hexagonal close-packed Ar: calculated and measured properties

Lattice constant a: experiment: 3.76 Å (β (hcp, Mg type)); 3.761 Å (hcp, 4 K, metastable) | calculated: HSE06+D3 3.916 Å
Lattice constant c: experiment: 6.141 Å (β, hP2, below 83.8 K) | calculated: HSE06+D3 6.397 Å